Simulation summary

Within HSE06+D3(BJ), a Br atom occupying a S lattice site (Br<sub>S</sub>) (site 3 of 7) in Mo<sub>3</sub>TaS<sub>7</sub>Se [#156] (site fraction 1/28) is found to have a D(E) averaged from about 0.4 eV below to about 0.4 eV above E<sub>F</sub> of 0.088 states/eV per atom.

Within rev-vdW-DF2, Ga<sub>2</sub>Ti<sub>6</sub>N [#123] is found to have a D(E) averaged from about 0.4 eV below to about 0.4 eV above E<sub>F</sub> of 1.079 states/eV per atom.

Within HSE06, an In atom occupying a Ga lattice site (In<sub>Ga</sub>) in GaRh<sub>2</sub>CaSi [#107] (site fraction 1/5) is found to have a D(E) averaged from about 0.4 eV below to about 0.4 eV above E<sub>F</sub> of 0.317 states/eV per atom.

Within r²SCAN, a neutral vacant Hf site (Vac<sub>Hf</sub>) (15-fold site) in CoHf<sub>3</sub> [#63] (24 atoms/cell) is found to have a D(E) averaged from about 0.4 eV below to about 0.4 eV above E<sub>F</sub> of 1.033 states/eV per atom.

An Ag atom occupying a Mg lattice site (Ag<sub>Mg</sub>) in InRh<sub>2</sub>Mg [#225] (12.5% Ag-doped) was studied in r²SCAN, where its D(E) averaged from about 0.4 eV below to about 0.4 eV above E<sub>F</sub> equals 0.382 states/eV per atom.

Pd<sub>5</sub>Nb<sub>4</sub> [#139] was studied in OFR2, where its D(E) averaged from about 0.4 eV below to about 0.4 eV above E<sub>F</sub> equals 0.844 states/eV per atom.

Li substituting for Ge in FeGe2 [I4/mcm] (1 in 16) was studied in r²SCAN+rVV10, where its D(E) averaged from about 0.4 eV below to about 0.4 eV above E<sub>F</sub> equals 0.406 states/eV per atom, its spin polarisation in the vicinity of the Fermi level equals -12.54 %, its total spin magnetic moment of the cell equals 14.03 Bohr magnetons and its maximum local spin moment equals 2.160 Bohr magnetons.

Within GGA-PBEsol, Ca substituting for Ba in Ba2Au4Ga3Sb [C222] (1 in 6) is found to have a D(E) averaged from about 0.4 eV below to about 0.4 eV above E<sub>F</sub> of 0.476 states/eV per atom.

Within HSEsol, Ti2WMoS8 [Pmm2] is found to have a D(E) averaged from about 0.4 eV below to about 0.4 eV above E<sub>F</sub> of 0.328 states/eV per atom.

A neutral vacant Hf site (Vac<sub>Hf</sub>) (site 1 of 4) in Hf<sub>4</sub>S<sub>3</sub>Se<sub>3</sub>Te<sub>2</sub> [#156] (36 atoms/cell) was studied in LDA, where its D(E) averaged from about 0.4 eV below to about 0.4 eV above E<sub>F</sub> equals 0.361 states/eV per atom.

Sn substituting for In (site 1 of 4) in In8P7As [Pmmm] (1 in 16) was studied in GGA-PBEsol, where its D(E) averaged from about 0.4 eV below to about 0.4 eV above E<sub>F</sub> equals 0.472 states/eV per atom.

A neutral vacant Cu site (Vac<sub>Cu</sub>) in GaZnCu<sub>2</sub>Te<sub>4</sub> [#121] (32 atoms/cell) was studied in HSE06, where its D(E) averaged from about 0.4 eV below to about 0.4 eV above E<sub>F</sub> equals 0.442 states/eV per atom.